Calculations on Ga2IrLa5 (Pbam) with r2SCAN yield a volume-specific absorption cross-section σ_abs/V of a small sphere in H₂O (400–700 nm) of 21 μm²/μm³ and a volume-specific absorption cross-section σ_abs/V of a small sphere in H₂O (700–1350 nm) of 5.4 μm²/μm³. Calculations on GaCo3Hf2 (P63/mmc) with r2SCAN yield a closest Co–Co contact distance of 2.36 Å, a nearest-neighbour Co–Ga distance of 2.52 Å and a nearest-neighbour Hf–Co distance of 2.87 Å. Calculations on La3MnAl3Si2 (P-62m) with r2SCAN yield a magnetization M of 0.00 Bohr magnetons per atom. Calculations on CuLi6Cl8 (I4/mmm) with HSE06 yield a largest unsigned sphere-projected magnetic moment among copper sites of 0.70 μB.